Ba2HfVO6 in I4/mmm by r²SCAN+U => Ba 5p PDOS per atom integrated over occupied states 5.9, band center ε_5p − E<sub>VBM</sub> of occupied Ba states -11.35 eV, Hf 5d PDOS per atom integrated over occupied states 1.8, band center ε_5d − E<sub>VBM</sub> of occupied Hf states -3.99 eV, V 3d PDOS per atom integrated over occupied states 2.9, band center ε_3d − E<sub>VBM</sub> of occupied V states -3.41 eV
Ba<sub>2</sub>CePaS<sub>6</sub> in #14 by r²SCAN+rVV10 shifted to the HSE06 gap => RI (long-wavelength limit) 2.16, electronic part of the relative permittivity (ε<sub>el</sub>) 4.65, refractive index at a wavelength of 589 nm 2.22, birefringence in the long-wavelength limit 0.012, birefringence value (Δn) at λ = 589 nm 0.013, Abbe number 23